Computed values

According to DFT (PBEsol), tetragonal In₂AsP (P4̄m2) (+1.2% equibiaxial strain in (001)) has a lattice constant a of 4.281 Å, a lattice constant c of 5.899 Å, a density of 5.154 g/cm³, a mean distance to the nearest neighbour of 2.586 Å, a shortest distance from In to its first shell of neighbours of 2.572 Å and a longest distance from In to its first shell of neighbours of 2.627 Å.
At the DFT (PBEsol) level, tetragonal ZrMoC₂ (P4/mmm) shows a formation energy of -0.4 eV/atom.
At the DFT (PBEsol) level, orthorhombic SnGe₂O₆ (C222) shows a calculated band gap of 2.6 eV.
According to DFT (PBEsol), tetragonal Fe₄Co (I4/mmm) has a volume of 11 Å³/atom.